Calculated properties

With rev-vdW-DF2, we obtain for Al interstitial impurity inside a free-standing trigonal-prismatic (2H) WSe2 monolayer (remark: the same atoms are lower as another defect; such values missed their lab check) a donor level (+1/0) above Ev of 0.09 eV, a donor level (+1/0) below Ec of 1.51 eV, a (+1/0) transition level referenced to vacuum of -5.22 eV, an acceptor level (0/-1) above Ev of 0.98 eV, an acceptor level (0/-1) below Ec of 0.62 eV and a (0/-1) transition level referenced to vacuum of -4.33 eV.
Calculations on Hf on Al's site next to a vacancy of Al in wurtzite AlN (P63mc) (in its lowest form at each charge) with DD-r2SCAN (remark: not checked against measurements) yield a double acceptor level (-1/-2) above Ev of 3.06 eV, a pressure coefficient of the (-1/-2) transition level relative to the valence band maximum of 3 meV/GPa and a pressure coefficient of the (-1/-2) transition level relative to the conduction band, as depth below the CBM of 40 meV/GPa.
Calculations on the C interstitial (C_i) in YAG (Y3Al5O12) (#230) with HSE (remark: a lower state may be missing; the host's gap may be too narrow; this method missed its lab check) yield an acceptor level (0/-1) above Ev of 4.28 eV, an acceptor level (0/-1) below Ec of 2.02 eV, a double acceptor level (-1/-2) above Ev of 4.78 eV and a double acceptor level (-1/-2) below Ec of 1.51 eV.
With HSE, we obtain for F replacing C (F_C) in 4H-SiC (#186) (on the quasi-cubic site of C, net spin 0 μB at charge +1 and 1 μB at charge 0) a donor level (+1/0) above Ev of 2.87 eV and a donor level (+1/0) below Ec of 0.27 eV.
Measurements on Si (Fd-3m) find a defect level below the conduction band of 0.5 eV (for Sc, double donor, interstitial). With DD-r2SCAN, we obtain for the Sc interstitial (Sc_i) in diamond cubic Si (in its lowest form at each charge) (remark: the spin is unsure) a double donor level (+2/+1) above Ev of 0.47 eV, a pressure coefficient of the (+2/+1) transition level relative to the valence band maximum of -14 meV/GPa and a pressure coefficient of the (+2/+1) transition level relative to the conduction band, as depth below the CBM of -3 meV/GPa.
With dielectric-dependent range-separated hybrid r2SCAN, we obtain for free-standing 2H-MoS2 monolayer with Al at the Mo site (remark: such values missed their lab check) a double acceptor level (-1/-2) above Ev of 2.47 eV, a double acceptor level (-1/-2) below Ec of 0.29 eV and a (-1/-2) transition level referenced to vacuum of -4.19 eV.
With dielectric-dependent range-separated hybrid r2SCAN, we obtain for a vacancy of O beside a vacancy of O in the same plane in free-standing monolayer SnO (remark: such values missed their lab check) a double acceptor level (-1/-2) above Ev of 4.18 eV, a double acceptor level (-1/-2) below Ec of 1.44 eV and a (-1/-2) transition level referenced to vacuum of -2.88 eV.
Calculations on the C_S substitution with a neighbouring V_S on the far side of free-standing 1L 2H-WS2 with r2SCAN+rVV10 (remark: such values missed their lab check) yield a donor level (+1/0) above Ev of -0.27 eV, a donor level (+1/0) below Ec of 2.25 eV, a (+1/0) transition level referenced to vacuum of -6.23 eV, an acceptor level (0/-1) above Ev of 1.74 eV, an acceptor level (0/-1) below Ec of 0.23 eV and a (0/-1) transition level referenced to vacuum of -4.21 eV.
With r2SCAN+rVV10, we obtain for an adatom of Ni on free-standing monolayer phosphorene (remark: the carrier is lower when delocalised; the same atoms are lower as another defect; such values missed their lab check) an acceptor level (0/-1) above Ev of 1.63 eV, an acceptor level (0/-1) below Ec of -0.60 eV and a (0/-1) transition level referenced to vacuum of -3.56 eV.
With G0W0@r2SCAN + r2SCAN relaxation energies, we obtain for Mo replacing Ga (Mo_Ga) in beta-Ga2O3 (#12) (on the 4i site with 4 O neighbours at a mean 1.85 Å) (remark: less sure for a partly filled d or f shell; an unsure finite-size correction; the host's gap may be too narrow; not converged with the cell's size; not checked against measurements) a triple donor level (+3/+2) above Ev of 1.88 eV.
With DD-r2SCAN, we obtain for W on Hf's site in HfO2 (Pca21) (in its lowest form at each charge) (remark: not checked against measurements) a double donor level (+2/+1) above Ev of 3.30 eV, a pressure coefficient of the (+2/+1) transition level relative to the valence band maximum of 0 meV/GPa and a pressure coefficient of the (+2/+1) transition level relative to the conduction band, as depth below the CBM of 12 meV/GPa.
Calculations on W replacing Ga (W_Ga) in zinc-blende GaP (#216) (net spin 2 μB at charge +1 and 1 μB at charge 0) with HISS (remark: this method missed its lab check) yield a donor level (+1/0) above Ev of 1.26 eV and a donor level (+1/0) below Ec of 1.28 eV.
Calculations on Ag replacing Zr (Ag_Zr) in monoclinic ZrO2 (#14) (in its lowest form at each charge) with r²SCAN (remark: not checked against measurements) yield a double acceptor level (-1/-2) above Ev of 1.55 eV, a pressure coefficient of the (-1/-2) transition level relative to the valence band maximum of 27 meV/GPa and a pressure coefficient of the (-1/-2) transition level relative to the conduction band, as depth below the CBM of -27 meV/GPa.
With r2SCAN+rVV10+SOC, we obtain for tin atom replacing bismuth in a free-standing BiOCl monolayer (remark: one charge is never the lowest in HSE06 (negative U); such values missed their lab check) a donor level (+1/0) above Ev of 1.95 eV, a donor level (+1/0) below Ec of 0.90 eV, a (+1/0) transition level referenced to vacuum of -5.79 eV, an acceptor level (0/-1) above Ev of 1.56 eV, an acceptor level (0/-1) below Ec of 1.29 eV and a (0/-1) transition level referenced to vacuum of -6.18 eV.
With r2SCAN+rVV10, we obtain for Sn_Se in free-standing monolayer 1T-SnSe2 (remark: the same atoms are lower as another defect; such values missed their lab check) a double donor level (+2/+1) above Ev of -0.10 eV, a double donor level (+2/+1) below Ec of 1.20 eV and a (+2/+1) transition level referenced to vacuum of -6.43 eV.
Calculations on the B interstitial (B_i) in MgAl2O4 spinel (#227) with HSE (remark: a lower state may be missing; a charge may not be stable; the host's gap may be too narrow; this method missed its lab check) yield a triple acceptor level (-2/-3) above Ev of 7.18 eV and a triple acceptor level (-2/-3) below Ec of 0.00 eV.